DFT results

crystal, symmetry, system, theory, volume [Å³ per atom]
Si3Ge, C2/m, -, DFT (PBEsol), 20.6
alpha-O, C2/m, at 3 GPa, rVV10, 13.3
cubic F6ScY, "Fm-3m, cubic", -, r2SCAN meta-GGA, 18.5
tetragonal AgGaTa, "P4/nmm, tetragonal", -, DFT (PBEsol), 16.7